Simulation summary

Crystal	Symmetry	Case	Functional	Zero phonon line (electron capture at charge +1) [eV]	Relaxation energy (electron capture at charge +1) [eV]	Emission peak if radiative (electron capture at charge +1) [eV]	Emission width at 300 K (electron capture at charge +1) [eV]
rhombohedral magnesium cadmium sulfide (MgCd₄S₅)	R3m	sulfur self-interstitial (Sᵢ)	r2SCAN+rVV10 with HSE06 band edges	2.15	0.96	1.19	0.54